At the r2SCAN level, CH3LaO7S (space group P43) shows a r2SCAN gap without the coupling of 5.00 eV. At the r2SCAN level, RbAcSnS4 (space group P2_1/m) shows a r2SCAN gap without the coupling of 2.71 eV. According to r2SCAN, In2AsP (space group I-42d) has a r2SCAN gap without the coupling of 0.61 eV. At the r2SCAN level, CsLiMgPo2 (space group I-4m2) shows a r2SCAN gap without the coupling of 2.19 eV. At the r2SCAN level, CaSn(AsO4)2 (space group C2/m) shows a r2SCAN gap without the coupling of 3.18 eV. At the r2SCAN level, C16H30Cl4N4O2U (space group P-1) shows a r2SCAN gap without the coupling of 2.52 eV. According to r2SCAN, K2InNpO6 (space group Fm-3m) has a r2SCAN gap without the coupling of 1.22 eV. According to r2SCAN, K3LaSi2O7 (space group P6_3/mmc) has a r2SCAN gap without the coupling of 4.08 eV. At the r2SCAN level, YAuOTe (space group Cmme) shows a r2SCAN gap without the coupling of 0.51 eV. At the r2SCAN level, C12H9N3O2S (space group P-1) shows a r2SCAN gap without the coupling of 2.46 eV. At the r2SCAN level, Sn(SH)I (space group C2/m) shows a r2SCAN gap without the coupling of 1.72 eV. According to r2SCAN, RbLiBeBr4 (space group P21/m) has a r2SCAN gap without the coupling of 4.90 eV. According to r2SCAN, AuTeI (space group P2_1/c) has a r2SCAN gap without the coupling of 1.07 eV. When it is measured, the optical gap is 0.9 eV (approximate value, spectral reflectance). According to r2SCAN, C6H2Cl3NO2 (space group P-1) has a r2SCAN gap without the coupling of 2.66 eV. At the r2SCAN level, Pb2CdO2F2 (space group C2/m) shows a r2SCAN gap without the coupling of 2.65 eV. At the r2SCAN level, Cs4SrSn3Se9 (space group R3) shows a r2SCAN gap without the coupling of 2.13 eV. At the r2SCAN level, CsTlThCl6 (space group P-31c) shows a r2SCAN gap without the coupling of 4.30 eV. According to r2SCAN, BaSn2IF5 (space group Pmma) has a r2SCAN gap without the coupling of 2.94 eV. According to r2SCAN, Mg3(AsO4)2 (space group P2_1/c) has a r2SCAN gap without the coupling of 4.75 eV. At the r2SCAN level, BaAg2ZrBr8 (space group P-1) shows a r2SCAN gap without the coupling of 1.91 eV. According to r2SCAN, TlIrH2Cl8 (space group P-1) has a r2SCAN gap without the coupling of 1.18 eV. According to r2SCAN, Sr6YGa(BO3)6 (space group R-3) has a r2SCAN gap without the coupling of 5.41 eV. According to r2SCAN, Cu2CdGeTeS3 (space group Cm) has a r2SCAN gap without the coupling of 0.50 eV. At the r2SCAN level, KTlSr2Cl6 (space group R3) shows a r2SCAN gap without the coupling of 4.91 eV. According to r2SCAN, BaCF (space group C2/m) has a r2SCAN gap without the coupling of 3.58 eV. According to r2SCAN, LuBi3O4Cl4 (space group Amm2) has a r2SCAN gap without the coupling of 3.29 eV. According to r2SCAN, CsInIBr (space group Pm) has a r2SCAN gap without the coupling of 1.97 eV. At the r2SCAN level, AsBr5Cl6 (space group P-1) shows a r2SCAN gap without the coupling of 1.11 eV. According to r2SCAN, NaHgPO4 (space group Cmcm) has a r2SCAN gap without the coupling of 2.20 eV. According to r2SCAN, YWN3 (space group P21/m) has a r2SCAN gap without the coupling of 1.75 eV. At the r2SCAN level, C6H15BrN2O4 (space group P2_1) shows a r2SCAN gap without the coupling of 5.45 eV. According to r2SCAN, HgS (space group I-43m) has a r2SCAN gap without the coupling of 0.46 eV. In the lab, HgS (P3121) shows a band gap of 2.1 eV (red form).